Calculated properties

crystal, case, theory, intrinsic atomic orbital charge summed over the explicit outer waters [e]
Rh(C3H2O4)(H2O)4⁺ (aq), "octahedral, singlet, ligand bound by 2 carboxyl O; ligand, in any protonation state: malonate", ωB97M-V/SMD//B3LYP-D4 with 12 explicit outer waters, 0.52
[Pt(C2H6NO)(OH)3(H2O)](aq), "octahedral, singlet, ligand bound by 1 alcohol O and 1 amine N; ligand, in any protonation state: ethanolamine", ωB97M-V/SMD//B3LYP-D4 with 12 explicit outer waters, -0.24
[Ta(C6H5O3)(OH)4](aq), "octahedral, singlet, ligand bound by 1 carbonyl O and 1 phenolic O; ligand, in any protonation state: maltolate", ωB97M-V/SMD//B3LYP-D4 with 12 explicit outer waters, -0.07
Bi(H3SiO4)(OH)(H2O)5⁺ (aq), "pentagonal bipyramidal, singlet, ligand bound by 1 O, protonated at O ×3; ligand, in any protonation state: silicate", ωB97M-V/SMD//B3LYP-D4 with 12 explicit outer waters, 0.32
Pt(C2H6NO)(H2O)2⁺ (aq), "square planar, singlet, ligand bound by 1 alcohol O and 1 amine N; ligand, in any protonation state: ethanolamine", ωB97M-V/SMD//B3LYP-D4 with 12 explicit outer waters, 0.20
[Mg(C3H2O4)(OH)(H2O)3]⁻ anion in water, "octahedral, singlet, ligand bound by 2 carboxyl O; ligand, in any protonation state: malonate", ωB97M-V/SMD//B3LYP-D4 with 12 explicit outer waters, -0.35
aqueous [WO2(C9H6NO)(OH)2]⁻, "octahedral, singlet, ligand bound by 1 phenolic O and 1 ring N; ligand, in any protonation state: 8-hydroxyquinolinate", ωB97M-V/SMD//B3LYP-D4 with 12 explicit outer waters, -0.29